compound & space group & method & E_surf [J/m²] \\
\hline
Li2BaSi(0 1 1) surface & Pmmn, #59 & DFT (r2SCAN) & 0.50 \\